First-principles data

Within HSE, ZrCdZn$_{2}$ [#216] is found to have an electronic DOS in a window of about ±0.2 eV centered on the Fermi energy of 0.311 states/eV per atom and an avg. Fermi velocity v$_{F}$ of 5.806 10⁵ m/s.

Within r2SCAN-L, ScNbMoGa [P4mm] (+1% biaxial strain in the (110) plane, other dimensions held) is found to have an electronic DOS in a window of about ±0.2 eV centered on the Fermi energy of 0.712 states/eV per atom, an avg. Fermi velocity v$_{F}$ of 3.101 10⁵ m/s, an energy difference ΔE with respect to the unstrained lattice of 2.850 meV atom⁻¹ and an avg. in-plane stress (+ = tension) of 2.628 GPa.

Hf$_{4}$CoSi [#97] was studied in LAK, where its electronic DOS in a window of about ±0.2 eV centered on the Fermi energy equals 1.000 states/eV per atom.

Within rVV10, CuAl$_{6}$Si$_{2}$ [#189] is found to have an electronic DOS in a window of about ±0.2 eV centered on the Fermi energy of 0.362 states/eV per atom.

Within HSE, HfMoC2 [R3m] is found to have an electronic DOS in a window of about ±0.2 eV centered on the Fermi energy of 0.051 states/eV per atom.

CaCuAl [#189] was studied in r²SCAN, where its electronic DOS in a window of about ±0.2 eV centered on the Fermi energy equals 0.508 states/eV per atom.

ZrVN2 [Pmma] was studied in WC, where its electronic DOS in a window of about ±0.2 eV centered on the Fermi energy equals 0.589 states/eV per atom, its spin polarisation in the vicinity of the Fermi level equals 1.02 % and its maximum local spin moment equals 0.468 μB.

Within r²SCAN, FeB$_{2}$ (iron diboride) [#59] is found to have an electronic DOS in a window of about ±0.2 eV centered on the Fermi energy of 0.248 states/eV per atom.

As2Al2N3P [Pmm2] was studied in WC, where its electronic DOS in a window of about ±0.2 eV centered on the Fermi energy equals 0.046 states/eV per atom.

Within LDA+U+SOC, In$_{2}$Ni$_{2}$Te [#187] is found to have an electronic DOS in a window of about ±0.2 eV centered on the Fermi energy of 0.747 states/eV per atom, a maximum local spin moment of 0.091 μB and a maximum magnitude of the site-projected orbital moment of 0.010 μB.

Within r²SCAN, ScNi$_{4}$Ag [#216] is found to have an electronic DOS in a window of about ±0.2 eV centered on the Fermi energy of 1.046 states/eV per atom, an arithmetic mean of the Voigt and Reuss shear moduli of 82.21 GPa, an E$_{Hill}$ of 212.0 GPa, a second-order elastic constant C$_{11}$ of 264.0 GPa, a second-order elastic constant C$_{12}$ of 119.5 GPa and a second-order elastic constant C$_{44}$ of 89.63 GPa.

CsNaCrCl$_{6}$ [#149] (lattice fixed to that of CsNaMoCl$_{6}$) was studied in MVS, where its electronic DOS in a window of about ±0.2 eV centered on the Fermi energy equals 0.913 states/eV per atom, its spin polarisation in the vicinity of the Fermi level equals 95.68 % and its maximum local spin moment equals 2.473 μB.

Within optB86b-vdW, IrPd$_{7}$ [#225] (remark: doubtful) is found to have an electronic DOS in a window of about ±0.2 eV centered on the Fermi energy of 1.750 states/eV per atom.

CaAg2Ge2 [I4/mmm] (-2% uniaxial strain along [110]) was studied in GGA-PBEsol, where its electronic DOS in a window of about ±0.2 eV centered on the Fermi energy equals 0.292 states/eV per atom, its energy difference ΔE with respect to the unstrained lattice equals 1.542 meV atom⁻¹ and its uniaxial stress (+ tensile, − compressive) equals -1.434 GPa.

Within HSE, MoIr [#187] is found to have an electronic DOS in a window of about ±0.2 eV centered on the Fermi energy of 0.607 states/eV per atom and an avg. Fermi velocity v$_{F}$ of 7.131 10⁵ m/s.

Within r²SCAN, Y2InCu3 [P4mm] (on the lattice of Y2AgCu3) is found to have an electronic DOS in a window of about ±0.2 eV centered on the Fermi energy of 0.461 states/eV per atom, a ħω_p (directional average) of 3.989 eV, an intraband plasma frequency ω$_{p}$ (E ∥ ab) of 4.346 eV, a free-carrier plasma energy in the c direction of 3.155 eV, a ρ × λ (directional average) of 15.88 10⁻¹⁶ Ω m² and a product of resistivity and electron mean free path in the ab plane of 13.46 10⁻¹⁶ Ω m².

Within rev-vdW-DF2, MoCu$_{2}$Au$_{2}$ [#164] (lattice fixed to that of MoPd$_{2}$Au$_{2}$) is found to have an electronic DOS in a window of about ±0.2 eV centered on the Fermi energy of 0.568 states/eV per atom.

YIn$_{4}$As$_{5}$ [#119] was studied in GGA-PBEsol, where its electronic DOS in a window of about ±0.2 eV centered on the Fermi energy equals 0.044 states/eV per atom, its second-order elastic constant C$_{11}$ equals 88.09 GPa, its second-order elastic constant C$_{12}$ equals 28.64 GPa, its second-order elastic constant C$_{13}$ equals 44.90 GPa, its second-order elastic constant C$_{33}$ equals 76.37 GPa and its second-order elastic constant C$_{44}$ equals -4.95 GPa.

La2YGa [P4/mmm] was studied in r2SCAN+SOC (remark: doubtful), where its electronic DOS in a window of about ±0.2 eV centered on the Fermi energy equals 0.931 states/eV per atom.

TiWS$_{3}$Se [#156] was studied in r2SCAN+D3(BJ), where its electronic DOS in a window of about ±0.2 eV centered on the Fermi energy equals 0.354 states/eV per atom.

Within PBEsol+SOC, L12 CrCo$_{3}$ (remark: doubtful: the cells may be in different spin or electronic states, so their differences needn't come from the stated change) is found to have an electronic DOS in a window of about ±0.2 eV centered on the Fermi energy of 1.631 states/eV per atom and a maximum local spin moment of 0.001 μB.

Within r²SCAN, CaIrGe$_{3}$ [#107] is found to have an electronic DOS in a window of about ±0.2 eV centered on the Fermi energy of 0.331 states/eV per atom, a ħω_p (directional average) of 4.196 eV, an intraband plasma frequency ω$_{p}$ (E ∥ ab) of 3.789 eV, a free-carrier plasma energy in the c direction of 4.909 eV, a ρ × λ (directional average) of 19.05 10⁻¹⁶ Ω m² and a product of resistivity and electron mean free path in the ab plane of 23.99 10⁻¹⁶ Ω m².

Within DFT-LDA, TiMoPtNi [Pmmm] (on the lattice of VMoPtNi) is found to have an electronic DOS in a window of about ±0.2 eV centered on the Fermi energy of 0.723 states/eV per atom, an avg. Fermi velocity v$_{F}$ of 4.196 10⁵ m/s and a maximum local spin moment of 0.000 μB.

SnCd$_{4}$Se$_{2}$Te$_{3}$ [#8] (lattice fixed to that of SnGe$_{4}$Se$_{2}$Te$_{3}$) was studied in HSE, where its electronic DOS in a window of about ±0.2 eV centered on the Fermi energy equals 0.117 states/eV per atom.